First-principles data

According to PBEsol, AlAs (Cmcm) has a formation energy per atom of -0.2 eV per atom. In the lab, AlAs (F-43m) shows a formation enthalpy of -116.3 kJ/mol (298.15 K).
At the RPBE level, Al (Fm-3m) shows an incompressibility of 76 GPa. As measured, it has a bulk modulus of 75 GPa (adiabatic).
At the PBEsol level, Co3 Ge2 Pt2 Si3 (P3m1, No. 156) shows an electronic density of states near the Fermi level (within about 0.2 eV) of 0.863 states/eV per atom, a spin polarization near the Fermi level of -37.05 % and a largest atomic spin magnetic moment of 1.112 Bohr magnetons.
According to r2SCAN+rVV10, Mo2 Nb1 Se8 W1 (P-6m2, No. 187) (-0.75% uniaxial strain along [1-100]) has an electronic density of states near the Fermi level (within about 0.4 eV) of 0.225 states/eV per atom.
According to PET-OMat-S (machine-learned potential), ordered Hf$_{0.25}$Zr$_{0.75}$O$_{2}$ (I-42m, No. 121) (-0.75% biaxial strain in the (110) plane) has a strain energy of 1.130 meV per atom and a mean biaxial stress (tension positive) of -2.100 GPa.
At the PBEsol level, Cs2 F6 In1 Rb1 (Fm-3m, No. 225) (-3% uniaxial strain along [111]) shows a calculated direct gap E$_{g}$,dir of 5.662 eV.
According to PBEsol, rock-salt ZrN (Fm-3m) (remark: without LO-TO splitting) has a highest Γ-point phonon frequency of 501 cm^-1.
According to HSE06, SnSi4Ge5 (I-4m2) has a calculated direct gap E$_{g}$,dir of 0.889 eV.
At the SevenNet-l3i5 (machine-learned potential) level, Sc2Co2N3Cl3 (P-6m2) (remark: not the ground state) shows a lowest optical phonon frequency at Γ (imaginary shown as negative) of -152.6 cm^-1.
According to PET-MAD-S 1.6 (machine-learned potential), HfZrO4 (Pc) (-1.5% biaxial strain in the (001) plane) has a volume per atom of 11 Å³ per atom.
According to PBE, F6 Ni1 Ti1 (Fm-3m, No. 225) (on the lattice of NiZrF6) has a G$_{Hill}$ of 27.26 GPa, a Hill-averaged Young's modulus of 68.19 GPa, an elastic constant C$_{11}$ of 95.23 GPa, an elastic constant C$_{12}$ of 20.83 GPa, an elastic constant C$_{44}$ of 22.09 GPa and a largest atomic spin magnetic moment of 1.751 Bohr magnetons.
At the PBEsol level, Ni3Ga (Pm-3m) shows a lowest optical phonon frequency at Γ (imaginary shown as negative) of 163.2 cm^-1.
At the r²SCAN level, L12 FePd$_{3}$ shows an electronic density of states near the Fermi level (within about 0.2 eV) of 0.601 states/eV per atom, a ⟨v$_{F}$⟩ of 3.655 10⁵ m/s, a spin polarization near the Fermi level of -50.77 % and a largest atomic spin magnetic moment of 3.512 Bohr magnetons. In the lab, it shows an ordered moment of 3.1 μB (ordered, for Fe).
At the PBE level, ordered Mg$_{0.5}$Zn$_{2.5}$Sb$_{2}$ (P-42m, No. 111) (at 3 GPa) (remark: doubtful) shows an electronic density of states near the Fermi level (within about 0.2 eV) of 0.182 states/eV per atom.
According to PBE+D3(BJ), Mo1 Re1 S8 W2 (P-6m2, No. 187) (+4.5% shear strain between [1-100] and [0001]) has a nearest-neighbor distance averaged over all atoms of 2.400 Å, a minimum first-shell coordination distance d$_{min}$ of W of 2.405 Å and a longest center-to-vertex distance in the W coordination polyhedron of 2.411 Å.
According to PBEsol, Ag1 Au3 O2 (R-3m, No. 166) has a lowest optical phonon frequency at Γ (imaginary shown as negative) of 61.46 cm^-1.
According to HSE06, Ge2 Te5 V2 (P-3m1, No. 164) (on the lattice of Ge2Sb2Te5) has a calculated energy band gap of 0.0 eV.
According to PET-OMat-S (machine-learned potential), GeSiCSn (Pmm2) has a volume per atom of 19 Å³ per atom.
According to revPBE, Cr1 Mo1 Si2 (P2$_{1}$, No. 4) (-0.8% biaxial strain in the (001) plane) (remark: doubtful) has a largest atomic spin magnetic moment of 0.628 Bohr magnetons.
According to LDA, NaSrSn2O6 (Cmmm) has a calculated energy band gap of 0.0 eV.
At the HSE06 level, a two-dimensional crystal of hafnium(IV) sulfide shows a calculated direct gap E$_{g}$,dir of 2.984 eV.
According to LDA, a sheet of HfPtS2Se2 (+1.6% biaxial strain in its plane) (remark: doubtful) has a valence band maximum below the vacuum level of 6.1 eV.
At the PBE+D3(BJ) level, Mg1 Pb1 S1 Se1 (P3m1, No. 156) shows a volume per atom of 27 Å³ per atom.
According to rSCAN, lutetium orthotantalate (P-4m2, No. 115) has a calculated direct gap E$_{g}$,dir of 3.087 eV.